Calculated properties

Task: estimate the r2SCAN+rVV10 result for trifluoroacetylacetone (enol) adsorbed on Si(111), with one H on each top Si atom (coverage 0.87 × 10¹⁴ cm⁻², molecular state) (remark: not checked against measurements; at best metastable, as a reacted form is lower in r2SCAN+rVV10).
Answer: adsorption energy, negative when adsorption is favourable -0.36 eV

Q: What does ωB97M-V//r2SCAN+rVV10 give for SiHMe3 adsorbed on bare hexagonal La2O3(0001) (coverage 0.83 per nm², intact) (remark: not checked against measurements; at best metastable, as a reacted form is lower in r2SCAN+rVV10)?
A: The adsorption energy, negative when adsorption is favourable is -0.55 eV.

Q: What does rev-vdW-DF2 give for IrF6 adsorbed on Si-terminated IrSi(011) (axes b < a < c) precovered with 19.1 Ir per nm² (1.57 nm² cell) (remark: this method missed its lab check on clean surfaces)?
A: The surface binding energy of the adsorbate, Eb (negative if bound) is -2.42 eV.

Q: What does ωB97M-V//r2SCAN+rVV10 give for SiHCl3(ads) on bare β-phase Si3N4(0001) (coverage 0.67 × 10¹⁴ cm⁻², molecular state) (remark: not checked against measurements; the surface is metastable, as it has a lower form; at best metastable, as a reacted form is lower in r2SCAN+rVV10)?
A: The adsorption energy, negative when adsorption is favourable is -3.29 eV.

Q: What does r2SCAN+rVV10//rev-vdW-DF2 give for adsorbed HI on Al3Sc(111) (mixed Al/Sc termination, I precoverage 6.0 nm⁻²) (slab area 1.16 × 10⁻¹⁴ cm² per cell) (remark: the same calculation in rev-vdW-DF2 missed its lab check on clean surfaces)?
A: The surface binding energy of the adsorbate, Eb (negative if bound) is -0.26 eV.

Task: estimate the RPBE-D3//r2SCAN+rVV10 result for Hf(NMe2)4 adsorbed on GaAs(100)-(2×2), ending in As dimers with one H each (coverage 0.78 × 10¹⁴ cm⁻², molecular state) (remark: not checked against measurements).
Answer: adsorption energy, negative when adsorption is favourable -0.84 eV

Q: What does rev-vdW-DF2 give for BHI2 adsorbed on the Mo(111) surface (remark: this method missed its lab check; some starts fell apart, so it may be short-lived)?
A: The surface binding energy of the adsorbate, Eb (negative if bound) is -1.24 eV and the formation energy taking HI(g), BH3(g) and H2(g) as reference states is -2.51 eV.

Q: What does RPBE-D3//r2SCAN+rVV10 give for Cl2 adsorbate on the (110) face of fluorinated rutile TiO2, 5.2 terminal F/nm² and 5.2 bridging F/nm² (coverage 0.87 × 10¹⁴ cm⁻², molecular state) (remark: not checked against measurements; depends on the slab's thickness; the surface is metastable, as it has a lower form)?
A: The adsorption energy, negative when adsorption is favourable is -0.22 eV.

Task: estimate the r2SCAN+rVV10//rev-vdW-DF2 result for Si2Cl6 on a tetragonal MoSi2(110) surface terminated by both Mo and Si atoms (remark: the same calculation in rev-vdW-DF2 missed its lab check).
Answer: surface binding energy of the adsorbate, Eb (negative if bound) -1.96 eV and formation energy taking HCl(g), SiH4(g) and H2(g) as reference states -6.88 eV

Q: What does rev-vdW-DF2//r2SCAN+rVV10 give for TaCl5 adsorbed on hydroxylated β-Ga2O3(010), with 5.8 terminal OH and 5.8 bridging OH per nm² (coverage 0.73 per nm², intact) (remark: not checked against measurements; a bond of the surface opens)?
A: The adsorption energy, negative when adsorption is favourable is -1.81 eV.

Task: estimate the HSE06-D3//r2SCAN+rVV10 result for Mo(CO)6 on an isolated monolayer of WS2 (coverage 0.72 × 10¹⁴ cm⁻², molecular state) (remark: not checked against measurements).
Answer: adsorption energy, negative when adsorption is favourable -0.61 eV

Q: What does optB88-vdW//rev-vdW-DF2 give for H2O on Ir(211) at an initial Cp coverage of 1.6 nm⁻² (slab area 1.82 × 10⁻¹⁴ cm² per cell) (remark: the same calculation in rev-vdW-DF2 missed its lab check on clean surfaces)?
A: The surface binding energy of the adsorbate, Eb (negative if bound) is -0.63 eV.

Q: What does optB88-vdW//rev-vdW-DF2 give for H2(ads) on RuAl(100) with Al termination and a precoverage of 14.9 Al/nm² (slab area 1.07 × 10⁻¹⁴ cm² per cell) (remark: the same calculation in rev-vdW-DF2 missed its lab check on clean surfaces; the layer is metastable)?
A: The surface binding energy of the adsorbate, Eb (negative if bound) is -0.07 eV and the adsorption energy difference from the bare surface (positive if weaker) is -0.01 eV.

Q: What does r2SCAN+rVV10//rev-vdW-DF2 give for RhCl(CO)2(ads) on Al-precovered Rh(211) with an Al areal density of 5.6 × 10^14 cm⁻² (slab area 1.07 × 10⁻¹⁴ cm² per cell) (remark: the same calculation in rev-vdW-DF2 missed its lab check on clean surfaces; a ligand is bound by another atom than usual; an adsorbed state may be short-lived; it may split as it lands; the slab's lower magnetic state isn't used)?
A: The surface binding energy of the adsorbate, Eb (negative if bound) is -4.84 eV and the adsorption energy difference from the bare surface (positive if weaker) is 0.08 eV.

Q: What does rev-vdW-DF2 give for SiBr3N(CH3)2 adsorbed on the (131) surface of C54-phase TiSi2 with mixed Si/Ti termination (lattice parameters a < b < c) (remark: this method missed its lab check; some starts fell apart, so it may be short-lived)?
A: The surface binding energy of the adsorbate, Eb (negative if bound) is -1.36 eV and the formation energy referenced to gas-phase CH4, NH3, SiH4, HBr and H2 is -2.31 eV.

Task: estimate the r2SCAN+rVV10 result for MoO2Cl2 adsorbed on bare TiC(100) (coverage 0.82 per nm², intact) (remark: this method missed its lab check).
Answer: adsorption energy, negative when adsorption is favourable -3.62 eV